Calculated properties

An O vacancy with added 2 H (charge +4; 0.5 Å into the amorphous InGaZn4O7 from the interface; nearest its centre are H at 0.6 Å, O at 1.0 Å and H at 1.5 Å) in a stack of amorphous HfO<sub>2</sub> on an amorphous InGaZn<sub>4</sub>O<sub>7</sub> substrate was studied in PBEsol on HSE06 geometries (remark: atoms' shifts narrowly missed their lab check; one small model of the interface; includes a wider rearrangement of the stack; an unsure alignment; atoms move off their sites; the passivant doesn't stay bonded at the defect; the defect has rebonded away from its first site), where its initial-state Zn 2p binding-energy shift caused by the defect (one atom 3.4 Å from the defect's centre) equals 0.51 eV, its initial-state Ga 2p binding-energy shift caused by the defect (one atom 3.4 Å from the defect's centre) equals 0.10 eV, its initial-state Ga 2p binding-energy shift caused by the defect (one atom 3.7 Å from the defect's centre) equals 0.38 eV, its initial-state Zn 2p binding-energy shift caused by the defect (one atom 3.8 Å from the defect's centre) equals 0.68 eV, its initial-state O 1s binding-energy shift caused by the defect (one atom 3.8 Å from the defect's centre, the lower in value of 2 sorts there) equals 0.26 eV and its initial-state O 1s binding-energy shift caused by the defect (one atom 3.8 Å from the defect's centre, the higher in value of 2 sorts there) equals 0.37 eV.